Computed values

| Formula | Space group | Theory | Result |
|---|---|---|---|
| Tm-Ni-Ga compound TmNi3Ga2 | No. 191 | r2SCAN | zz component of the Ga electric-field-gradient tensor in its principal axis system -9.08 ×10²¹ V/m²; (V<sub>xx</sub> − V<sub>yy</sub>)/V<sub>zz</sub> at the Ga site 0.57; magnitude of e²qQ/h at the Ga site 37.6 MHz; highest nuclear quadrupole resonance frequency of gallium 19.8 MHz |
| tetragonal Ta<sub>5</sub>MnFe<sub>4</sub> | P4/mmm | r2SCAN | imaginary part of the interband dielectric function at 3 eV 23; imaginary part of the interband dielectric function at 5 eV 15 |
| trigonal NaInGa<sub>2</sub>Br<sub>8</sub> | P-3 | r2SCAN+rVV10 | average Na Bader charge 0.87 e; average In Bader charge 0.81 e; average Ga Bader charge 1.41 e; average Br Bader charge -0.56 e |
| cubic VFeCoGe | F-43m | r2SCAN | ΔE<sub>f</sub> -0.18 eV per atom |